First-principles data

amorphous Ti0.8Ga0.2O1.9 on GaN; r²SCAN with hybrid band edges (remark: a learned potential made the glass); valence band discontinuity ΔEv (positive if higher in GaN): 1.03 eV
Co₃Lu gate electrode on amorphous silica; r²SCAN with HSE06 band edges (remark: a learned potential made the glass; doubtful); p-type barrier height: 5.67 eV
Ba₃Zr gate electrode on amorphous hafnium oxide; r²SCAN with HSE06 band edges (remark: a learned potential made the glass; doubtful); p-type barrier height: 4.61 eV
IrNb gate electrode on amorphous zirconia; r²SCAN with HSE06 band edges (remark: a learned potential made the glass; doubtful); p-type barrier height: 3.70 eV